Calculated properties

Task: estimate the r2SCAN result for a Zr_Al substitutional defect at the Σ5 (310)[001] symmetric tilt GB in CuAl₂ (θ) (one segregated atom for every 0.91 nm² of boundary) (remark: not checked against measurements).
Answer: E_seg at the most stable segregation site, relative to a substitutional site in bulk CuAl₂ (negative if bound) -0.62 eV

Task: estimate the r2SCAN result for Co substituting for Al at the coincidence interface of Al-terminated θ-CuAl2(001) with N-terminated WC-type TaN(0001) (substituting on the most compressed Al site, one solute atom per 1.08 nm², matched at 3:15 surface cells, rotated by 15°, TaN strained by 0.1% and -3.7%) (remark: not checked against measurements; an idealized interface, with no sites tried inside the TaN).
Answer: solute segregation energy, referenced to a substitutional site in bulk CuAl₂ (negative values favour segregation) 0.73 eV